Calculated properties

Zn₂GeS₂(110) (#44); r2SCAN; surface formation energy 0.68 J/m²
InGa3N4 (P-43m), (331) surface; r2SCAN+rVV10 (remark: may be polar); surface formation energy 2.38 J/m²
PrIr₂Si₂(102) (#129); r2SCAN; surface formation energy 1.77 J/m²
CsIO₃(11-20) (#160); r2SCAN+rVV10; surface formation energy 0.38 J/m²